Calculated properties

compound, space group, case, functional, result
Al5P4Sb, R3m, -0.75% uniaxial strain along [0001], PET-OMat-S (machine-learned potential), strain-induced change in total energy 0.509 meV/atom; axial stress under uniaxial loading (tensile positive) -0.987 GPa
Au2 In1, "C2/m, no. 12", -, r2SCAN meta-GGA, average volume per atom 19.5 A^3/atom